DFT results

With PET-OMat-S+D3(BJ) (machine-learned potential), we obtain for magnesium indium selenide (Mg3In2Se6) [R3] a GH of 14.62 GPa, a Hill Young's modulus EH of 38.32 GPa, a second-order elastic constant C11 of 52.52 GPa, a second-order elastic constant C12 of 26.87 GPa, a second-order elastic constant C13 of 20.00 GPa and a second-order elastic constant C33 of 64.12 GPa.
With rVV10, we obtain for PtAsO2F6 [Cmmm] a minimum optical phonon frequency ω_min at the Γ point (imaginary modes negative) of -114.5 cm-1.